With r2SCAN+rVV10, we obtain for a chlorine interstitial (Cl_i) in Al2SbAs in P-4m2 (ordered alloy) a Bader charge of the Cl atom (defect charge +1) of -0.76 e and a Bader charge of the Cl atom (defect charge -1) of -1.06 e.
With r2SCAN+rVV10, we obtain for chlorine replacing arsenic (ClAs) in Al4Sb3As in P-43m (ordered alloy) a Bader charge of the Cl atom (defect charge +2) of -0.91 e and a Bader charge of the Cl atom (defect charge 0) of -0.95 e.
Calculations on chlorine replacing sulfur (ClS) in stibnite Sb2S3 (4c Wyckoff site, 3 Sb neighbors, mean distance 2.75 Å) with r2SCAN+rVV10 yield a Bader charge of the Cl atom (defect charge +1) of -0.64 e and a Bader charge of the Cl atom (defect charge -1) of -0.64 e.